* formation of In(SiCl2F)F2 from InF3 and SiCl2 via gas-phase insertion: collision theory for hard spheres 5 Å across (remark: not checked against measurements; no saddle was found, and the real rate may be far lower; may be far slower at low pressure) common logarithm of an upper bound on the second-order rate coefficient in cm³ molecule⁻¹ s⁻¹ at 100 °C in the infinite-pressure limit -9.6, common logarithm of an upper bound on the second-order rate coefficient in cm³ molecule⁻¹ s⁻¹ at 200 °C in the infinite-pressure limit -9.5, common logarithm of an upper bound on the second-order rate coefficient in cm³ molecule⁻¹ s⁻¹ at 300 °C in the infinite-pressure limit -9.5, common logarithm of an upper bound on the second-order rate coefficient in cm³ molecule⁻¹ s⁻¹ at 400 °C in the infinite-pressure limit -9.4
* metathesis reaction TiBr4 + Al(CH3)2Cl → TiBr3Cl + Al(CH3)2Br in the gas phase: collision-limit rate theory on ωB97M-V//ωB97X-D3(BJ) (remark: not checked against measurements; no saddle was found, and the real rate may be far lower) common logarithm of an upper bound on the second-order rate coefficient in cm³ molecule⁻¹ s⁻¹ at 100 °C in the infinite-pressure limit -9.7, common logarithm of an upper bound on the second-order rate coefficient in cm³ molecule⁻¹ s⁻¹ at 200 °C in the infinite-pressure limit -9.6, common logarithm of an upper bound on the second-order rate coefficient in cm³ molecule⁻¹ s⁻¹ at 300 °C in the infinite-pressure limit -9.6, common logarithm of an upper bound on the second-order rate coefficient in cm³ molecule⁻¹ s⁻¹ at 400 °C in the infinite-pressure limit -9.5
* metathesis reaction ScCl3 + SiH(CH3)3 → ScHCl2 + SiCl(CH3)3 in the gas phase: collision-limit rate theory on r2SCAN-D4//ωB97X-D3(BJ) (remark: not checked against measurements; no saddle was found, and the real rate may be far lower) common logarithm of an upper bound on the second-order rate coefficient in cm³ molecule⁻¹ s⁻¹ at 100 °C in the infinite-pressure limit -24.7, common logarithm of an upper bound on the second-order rate coefficient in cm³ molecule⁻¹ s⁻¹ at 200 °C in the infinite-pressure limit -21.3, common logarithm of an upper bound on the second-order rate coefficient in cm³ molecule⁻¹ s⁻¹ at 300 °C in the infinite-pressure limit -19.0, common logarithm of an upper bound on the second-order rate coefficient in cm³ molecule⁻¹ s⁻¹ at 400 °C in the infinite-pressure limit -17.4
* gas-phase oxidative addition of H2 to Ir(acac) to form IrH2(acac), acac: acetylacetonate: collision theory for hard spheres 5 Å across (remark: not checked against measurements; no saddle was found, and the real rate may be far lower; may be far slower at low pressure) common logarithm of an upper bound on the second-order rate coefficient in cm³ molecule⁻¹ s⁻¹ at 100 °C in the infinite-pressure limit -8.8, common logarithm of an upper bound on the second-order rate coefficient in cm³ molecule⁻¹ s⁻¹ at 200 °C in the infinite-pressure limit -8.8, common logarithm of an upper bound on the second-order rate coefficient in cm³ molecule⁻¹ s⁻¹ at 300 °C in the infinite-pressure limit -8.7, common logarithm of an upper bound on the second-order rate coefficient in cm³ molecule⁻¹ s⁻¹ at 400 °C in the infinite-pressure limit -8.7
* gas-phase reaction of Co(CH2CHCH2)(CO)2 with SiH2Cl2 giving the oxidative-addition product CoH(CH2CHCH2)(SiHCl2)(CO)2: collision-limit rate theory on PW6B95-D3(BJ)//ωB97X-D3(BJ) (remark: the same calculation in ωB97M-V missed its lab check on rates; no saddle was found, and the real rate may be far lower; a species has a lower, rearranged form; may be far slower at low pressure; the bond is only partly broken in the product) common logarithm of an upper bound on the second-order rate coefficient in cm³ molecule⁻¹ s⁻¹ at 100 °C in the infinite-pressure limit -10.5, common logarithm of an upper bound on the second-order rate coefficient in cm³ molecule⁻¹ s⁻¹ at 200 °C in the infinite-pressure limit -11.5, common logarithm of an upper bound on the second-order rate coefficient in cm³ molecule⁻¹ s⁻¹ at 300 °C in the infinite-pressure limit -12.1, common logarithm of an upper bound on the second-order rate coefficient in cm³ molecule⁻¹ s⁻¹ at 400 °C in the infinite-pressure limit -12.5
* the gas-phase ligand exchange NbF5 + AlI3 → NbF4I + AlFI2: collision-limit rate theory on ωB97M-V//ωB97X-D3(BJ) (remark: not checked against measurements; no saddle was found, and the real rate may be far lower) common logarithm of an upper bound on the second-order rate coefficient in cm³ molecule⁻¹ s⁻¹ at 100 °C in the infinite-pressure limit -10.5, common logarithm of an upper bound on the second-order rate coefficient in cm³ molecule⁻¹ s⁻¹ at 200 °C in the infinite-pressure limit -10.1, common logarithm of an upper bound on the second-order rate coefficient in cm³ molecule⁻¹ s⁻¹ at 300 °C in the infinite-pressure limit -9.9, common logarithm of an upper bound on the second-order rate coefficient in cm³ molecule⁻¹ s⁻¹ at 400 °C in the infinite-pressure limit -9.8
* the gas-phase oxidative addition Rh(MeCp) + HCl → RhH(MeCp)Cl: collision theory for hard spheres 5 Å across (remark: not checked against measurements; no saddle was found, and the real rate may be far lower; needs a change of spin, so may be far slower; may be far slower at low pressure) log10 k (upper bound, k in cm³ molecule⁻¹ s⁻¹, singlet path, high-pressure limit, 100 °C) -9.4, log10 k (upper bound, k in cm³ molecule⁻¹ s⁻¹, singlet path, high-pressure limit, 200 °C) -9.3, log10 k (upper bound, k in cm³ molecule⁻¹ s⁻¹, singlet path, high-pressure limit, 300 °C) -9.3, log10 k (upper bound, k in cm³ molecule⁻¹ s⁻¹, singlet path, high-pressure limit, 400 °C) -9.3
* metathesis reaction Ir(CH2CHCH2)(CO)3 + AlCl3 → IrCl(CO)3 + Al(CH2CHCH2)Cl2 in the gas phase: collision-limit rate theory on r2SCAN-D4//ωB97X-D3(BJ) (remark: not checked against measurements; no saddle was found, and the real rate may be far lower; one step's saddle wasn't found in DFT) common logarithm of an upper bound on the second-order rate coefficient in cm³ molecule⁻¹ s⁻¹ at 100 °C in the infinite-pressure limit -19.4, common logarithm of an upper bound on the second-order rate coefficient in cm³ molecule⁻¹ s⁻¹ at 200 °C in the infinite-pressure limit -16.9, common logarithm of an upper bound on the second-order rate coefficient in cm³ molecule⁻¹ s⁻¹ at 300 °C in the infinite-pressure limit -15.3, common logarithm of an upper bound on the second-order rate coefficient in cm³ molecule⁻¹ s⁻¹ at 400 °C in the infinite-pressure limit -14.2
* gas-phase reaction Al(CH3)2Cl + CH3OH → Al(CH3O)(CH3)2 + HCl: collision-limit rate theory on PBE0-D3(BJ)//ωB97X-D3(BJ) (remark: the same calculation in ωB97M-V missed its lab check on rates; no saddle was found, and the real rate may be far lower) common logarithm of an upper bound on the second-order rate coefficient in cm³ molecule⁻¹ s⁻¹ at 100 °C in the infinite-pressure limit -14.9, common logarithm of an upper bound on the second-order rate coefficient in cm³ molecule⁻¹ s⁻¹ at 200 °C in the infinite-pressure limit -13.9, common logarithm of an upper bound on the second-order rate coefficient in cm³ molecule⁻¹ s⁻¹ at 300 °C in the infinite-pressure limit -13.2, common logarithm of an upper bound on the second-order rate coefficient in cm³ molecule⁻¹ s⁻¹ at 400 °C in the infinite-pressure limit -12.7
* metathesis reaction ScCl3 + BH3 → ScHCl2 + BH2Cl in the gas phase: collision-limit rate theory on PBE0-D3(BJ)//ωB97X-D3(BJ) (remark: not checked against measurements; no saddle was found, and the real rate may be far lower) common logarithm of an upper bound on the second-order rate coefficient in cm³ molecule⁻¹ s⁻¹ at 100 °C in the infinite-pressure limit -24.7, common logarithm of an upper bound on the second-order rate coefficient in cm³ molecule⁻¹ s⁻¹ at 200 °C in the infinite-pressure limit -21.1, common logarithm of an upper bound on the second-order rate coefficient in cm³ molecule⁻¹ s⁻¹ at 300 °C in the infinite-pressure limit -18.7, common logarithm of an upper bound on the second-order rate coefficient in cm³ molecule⁻¹ s⁻¹ at 400 °C in the infinite-pressure limit -17.0
* homogeneous gas reaction IrF6 + SiCl3 → IrF5 + SiCl3F (abstraction route): collision theory for hard spheres 5 Å across (remark: not checked against measurements; no saddle was found, and the real rate may be far lower) common logarithm of an upper bound on the second-order rate coefficient in cm³ molecule⁻¹ s⁻¹ at 100 °C in the infinite-pressure limit -9.6, common logarithm of an upper bound on the second-order rate coefficient in cm³ molecule⁻¹ s⁻¹ at 200 °C in the infinite-pressure limit -9.6, common logarithm of an upper bound on the second-order rate coefficient in cm³ molecule⁻¹ s⁻¹ at 300 °C in the infinite-pressure limit -9.5, common logarithm of an upper bound on the second-order rate coefficient in cm³ molecule⁻¹ s⁻¹ at 400 °C in the infinite-pressure limit -9.5
* metathesis reaction TiF4 + Al(CH3)2Cl → TiClF3 + Al(CH3)2F in the gas phase: collision-limit rate theory on r2SCAN-D4//ωB97X-D3(BJ) (remark: not checked against measurements; no saddle was found, and the real rate may be far lower) common logarithm of an upper bound on the second-order rate coefficient in cm³ molecule⁻¹ s⁻¹ at 100 °C in the infinite-pressure limit -9.7, common logarithm of an upper bound on the second-order rate coefficient in cm³ molecule⁻¹ s⁻¹ at 200 °C in the infinite-pressure limit -9.6, common logarithm of an upper bound on the second-order rate coefficient in cm³ molecule⁻¹ s⁻¹ at 300 °C in the infinite-pressure limit -9.6, common logarithm of an upper bound on the second-order rate coefficient in cm³ molecule⁻¹ s⁻¹ at 400 °C in the infinite-pressure limit -9.5
* gas-phase reaction SnCl2 + N2H4 → Sn(NH2NH)Cl + HCl: collision-limit rate theory on PBE0-D3(BJ)//ωB97X-D3(BJ) (remark: the same calculation in ωB97M-V missed its lab check on rates; no saddle was found, and the real rate may be far lower) common logarithm of an upper bound on the second-order rate coefficient in cm³ molecule⁻¹ s⁻¹ at 100 °C in the infinite-pressure limit -20.8, common logarithm of an upper bound on the second-order rate coefficient in cm³ molecule⁻¹ s⁻¹ at 200 °C in the infinite-pressure limit -18.5, common logarithm of an upper bound on the second-order rate coefficient in cm³ molecule⁻¹ s⁻¹ at 300 °C in the infinite-pressure limit -17.0, common logarithm of an upper bound on the second-order rate coefficient in cm³ molecule⁻¹ s⁻¹ at 400 °C in the infinite-pressure limit -15.9
* metathesis reaction NbF5 + Al(CH3)2Cl → NbClF4 + Al(CH3)2F in the gas phase: collision-limit rate theory on PBE0-D3(BJ)//ωB97X-D3(BJ) (remark: not checked against measurements; no saddle was found, and the real rate may be far lower; the pair may be trapped as a complex) common logarithm of an upper bound on the second-order rate coefficient in cm³ molecule⁻¹ s⁻¹ at 100 °C in the infinite-pressure limit -10.0, common logarithm of an upper bound on the second-order rate coefficient in cm³ molecule⁻¹ s⁻¹ at 200 °C in the infinite-pressure limit -9.9, common logarithm of an upper bound on the second-order rate coefficient in cm³ molecule⁻¹ s⁻¹ at 300 °C in the infinite-pressure limit -9.8, common logarithm of an upper bound on the second-order rate coefficient in cm³ molecule⁻¹ s⁻¹ at 400 °C in the infinite-pressure limit -9.7
* the gas-phase ligand exchange HfF4 + SiH3N(CH3)2 → Hf(N(CH3)2)F3 + SiH3F: collision-limit rate theory on r2SCAN-D4//ωB97X-D3(BJ) (remark: not checked against measurements; no saddle was found, and the real rate may be far lower; a second search found a slower path, over a saddle) common logarithm of an upper bound on the second-order rate coefficient in cm³ molecule⁻¹ s⁻¹ at 100 °C in the infinite-pressure limit -12.6, common logarithm of an upper bound on the second-order rate coefficient in cm³ molecule⁻¹ s⁻¹ at 200 °C in the infinite-pressure limit -11.9, common logarithm of an upper bound on the second-order rate coefficient in cm³ molecule⁻¹ s⁻¹ at 300 °C in the infinite-pressure limit -11.5, common logarithm of an upper bound on the second-order rate coefficient in cm³ molecule⁻¹ s⁻¹ at 400 °C in the infinite-pressure limit -11.2
* the gas-phase insertion NbCl5 + SiCl2 → Nb(SiCl3)Cl4: collision theory for hard spheres 5 Å across (remark: not checked against measurements; no saddle was found, and the real rate may be far lower; may be far slower at low pressure) common logarithm of an upper bound on the second-order rate coefficient in cm³ molecule⁻¹ s⁻¹ at 100 °C in the infinite-pressure limit -9.6, common logarithm of an upper bound on the second-order rate coefficient in cm³ molecule⁻¹ s⁻¹ at 200 °C in the infinite-pressure limit -9.5, common logarithm of an upper bound on the second-order rate coefficient in cm³ molecule⁻¹ s⁻¹ at 300 °C in the infinite-pressure limit -9.5, common logarithm of an upper bound on the second-order rate coefficient in cm³ molecule⁻¹ s⁻¹ at 400 °C in the infinite-pressure limit -9.5
* the gas-phase ligand exchange ScCl3 + Zn(C2H5)2 → Sc(C2H5)Cl2 + Zn(C2H5)Cl: collision-limit rate theory on r2SCAN-D4//ωB97X-D3(BJ) (remark: not checked against measurements; no saddle was found, and the real rate may be far lower) common logarithm of an upper bound on the second-order rate coefficient in cm³ molecule⁻¹ s⁻¹ at 100 °C in the infinite-pressure limit -13.8, common logarithm of an upper bound on the second-order rate coefficient in cm³ molecule⁻¹ s⁻¹ at 200 °C in the infinite-pressure limit -12.8, common logarithm of an upper bound on the second-order rate coefficient in cm³ molecule⁻¹ s⁻¹ at 300 °C in the infinite-pressure limit -12.1, common logarithm of an upper bound on the second-order rate coefficient in cm³ molecule⁻¹ s⁻¹ at 400 °C in the infinite-pressure limit -11.6
* the gas-phase reaction Al(CH3CH(CH3)O)(CH3)2 + Si(OCH3)(OSiH3)3 → Al(CH3O)(CH3)2 + Si(OSiH3)3(OCH(CH3)2), second reactant: a molecular model of a methoxy group; surface modeled: silica: collision-limit rate theory on r2SCAN-D4//ωB97X-D3(BJ) (remark: not checked against measurements; no saddle was found, and the real rate may be far lower; the pair has a much lower bound form, so the molecule may stay on the site instead) common logarithm of an upper bound on the second-order rate coefficient in cm³ molecule⁻¹ s⁻¹ at 100 °C in the infinite-pressure limit -10.4, common logarithm of an upper bound on the second-order rate coefficient in cm³ molecule⁻¹ s⁻¹ at 200 °C in the infinite-pressure limit -10.4, common logarithm of an upper bound on the second-order rate coefficient in cm³ molecule⁻¹ s⁻¹ at 300 °C in the infinite-pressure limit -10.4, common logarithm of an upper bound on the second-order rate coefficient in cm³ molecule⁻¹ s⁻¹ at 400 °C in the infinite-pressure limit -10.3
* the gas-phase ligand exchange TiI4 + AlH(CH3)2 → TiHI3 + Al(CH3)2I: collision-limit rate theory on PBE0-D3(BJ)//ωB97X-D3(BJ) (remark: not checked against measurements; no saddle was found, and the real rate may be far lower) common logarithm of an upper bound on the second-order rate coefficient in cm³ molecule⁻¹ s⁻¹ at 100 °C in the infinite-pressure limit -10.2, common logarithm of an upper bound on the second-order rate coefficient in cm³ molecule⁻¹ s⁻¹ at 200 °C in the infinite-pressure limit -9.8, common logarithm of an upper bound on the second-order rate coefficient in cm³ molecule⁻¹ s⁻¹ at 300 °C in the infinite-pressure limit -9.6, common logarithm of an upper bound on the second-order rate coefficient in cm³ molecule⁻¹ s⁻¹ at 400 °C in the infinite-pressure limit -9.5
* gas-phase reaction of Co(CO)2(NO) with HI giving the oxidative-addition product CoHI(CO)2(NO): collision-limit rate theory on PW6B95-D3(BJ)//ωB97X-D3(BJ) (remark: the same calculation in ωB97M-V missed its lab check on rates; no saddle was found, and the real rate may be far lower; spin-contaminated; one step's saddle wasn't found in DFT; may be far slower at low pressure; the path may end in a higher isomer of the product) common logarithm of an upper bound on the second-order rate coefficient in cm³ molecule⁻¹ s⁻¹ at 100 °C in the infinite-pressure limit -9.6, common logarithm of an upper bound on the second-order rate coefficient in cm³ molecule⁻¹ s⁻¹ at 200 °C in the infinite-pressure limit -9.5, common logarithm of an upper bound on the second-order rate coefficient in cm³ molecule⁻¹ s⁻¹ at 300 °C in the infinite-pressure limit -9.6, common logarithm of an upper bound on the second-order rate coefficient in cm³ molecule⁻¹ s⁻¹ at 400 °C in the infinite-pressure limit -9.9
* gas-phase insertion TiCpCl3 + SiH2 → Ti(SiH2Cl)CpCl2: collision theory for hard spheres 5 Å across (remark: not checked against measurements; no saddle was found, and the real rate may be far lower; may be far slower at low pressure) common logarithm of an upper bound on the second-order rate coefficient in cm³ molecule⁻¹ s⁻¹ at 100 °C in the infinite-pressure limit -9.4, common logarithm of an upper bound on the second-order rate coefficient in cm³ molecule⁻¹ s⁻¹ at 200 °C in the infinite-pressure limit -9.3, common logarithm of an upper bound on the second-order rate coefficient in cm³ molecule⁻¹ s⁻¹ at 300 °C in the infinite-pressure limit -9.3, common logarithm of an upper bound on the second-order rate coefficient in cm³ molecule⁻¹ s⁻¹ at 400 °C in the infinite-pressure limit -9.2
* the gas-phase abstraction RuF5 + SiH3 → RuF4 + SiH3F: collision theory for hard spheres 5 Å across (remark: not checked against measurements; no saddle was found, and the real rate may be far lower) common logarithm of an upper bound on the second-order rate coefficient in cm³ molecule⁻¹ s⁻¹ at 100 °C in the infinite-pressure limit -9.4, common logarithm of an upper bound on the second-order rate coefficient in cm³ molecule⁻¹ s⁻¹ at 200 °C in the infinite-pressure limit -9.3, common logarithm of an upper bound on the second-order rate coefficient in cm³ molecule⁻¹ s⁻¹ at 300 °C in the infinite-pressure limit -9.3, common logarithm of an upper bound on the second-order rate coefficient in cm³ molecule⁻¹ s⁻¹ at 400 °C in the infinite-pressure limit -9.2
* metathesis reaction ZrF4 + AlI3 → ZrF3I + AlFI2 in the gas phase: collision-limit rate theory on PBE0-D3(BJ)//ωB97X-D3(BJ) (remark: not checked against measurements; no saddle was found, and the real rate may be far lower; the pair may be trapped as a complex) common logarithm of an upper bound on the second-order rate coefficient in cm³ molecule⁻¹ s⁻¹ at 100 °C in the infinite-pressure limit -10.1, common logarithm of an upper bound on the second-order rate coefficient in cm³ molecule⁻¹ s⁻¹ at 200 °C in the infinite-pressure limit -9.9, common logarithm of an upper bound on the second-order rate coefficient in cm³ molecule⁻¹ s⁻¹ at 300 °C in the infinite-pressure limit -9.8, common logarithm of an upper bound on the second-order rate coefficient in cm³ molecule⁻¹ s⁻¹ at 400 °C in the infinite-pressure limit -9.7
* metathesis reaction Ga(C2H5)3 + Al(CH3)3 → Ga(C2H5)2(CH3) + Al(C2H5)(CH3)2 in the gas phase: collision-limit rate theory on PBE0-D3(BJ)//ωB97X-D3(BJ) (remark: not checked against measurements; no saddle was found, and the real rate may be far lower) common logarithm of an upper bound on the second-order rate coefficient in cm³ molecule⁻¹ s⁻¹ at 100 °C in the infinite-pressure limit -9.5, common logarithm of an upper bound on the second-order rate coefficient in cm³ molecule⁻¹ s⁻¹ at 200 °C in the infinite-pressure limit -9.5, common logarithm of an upper bound on the second-order rate coefficient in cm³ molecule⁻¹ s⁻¹ at 300 °C in the infinite-pressure limit -9.4, common logarithm of an upper bound on the second-order rate coefficient in cm³ molecule⁻¹ s⁻¹ at 400 °C in the infinite-pressure limit -9.4